Simulation summary

When Co6Sn5B2 in #189 is calculated with DFT (r2SCAN), the electrons per atom (filled shells, Co 3d) is 8.0, the band centre from the Fermi level (filled shells, Co 3d) is -1.90 eV, the electrons per atom (filled shells, Sn 5s) is 1.4, the band centre from the Fermi level (filled shells, Sn 5s) is -7.73 eV, the electrons per atom (filled shells, Sn 5p) is 2.6 and the band centre from the Fermi level (filled shells, Sn 5p) is -4.09 eV.
We ran DFT (r2SCAN) on LaTiPd6 in #123 and found that its electrons per atom (filled shells, Pd 4d) is 9.3 and its band centre from the Fermi level (filled shells, Pd 4d) is -3.08 eV.
When CrRh2Zn in #123 is calculated with DFT (r2SCAN), the largest spin moment within a sphere is 2.66 μB.
When SrNb2Ir2 in #139 is calculated with DFT (r2SCAN), the elastic constant (C11) is 241 GPa, the elastic constant (C12) is 118 GPa, the elastic constant (C13) is 97.9 GPa, the elastic constant (C33) is 180 GPa, the elastic constant (C44) is 49.3 GPa and the elastic constant (C66) is 72.8 GPa.